Simulation summary

ordered ReS0.5Se0.5Te (No. 156) by PBEsol => electronic DOS in a window of about ±0.2 eV centered on the Fermi energy 0.928 states/eV per atom, maximum local spin moment 0.000 Bohr magnetons
PtZrHfTe6 (No. 8) by LDA => electronic DOS in a window of about ±0.2 eV centered on the Fermi energy 0.180 states/eV per atom
Cu5Cr (No. 123) by MS-B86bl (remark: not the ground state; doubtful) => electronic DOS in a window of about ±0.2 eV centered on the Fermi energy 0.529 states/eV per atom
V3Mo (P4/mmm) by HSE06 => electronic DOS in a window of about ±0.2 eV centered on the Fermi energy 1.128 states/eV per atom, Fermi-surface average of vF 4.816 10⁵ m/s, c11 157.5 GPa, c12 278.4 GPa, c13 231.2 GPa, c33 253.9 GPa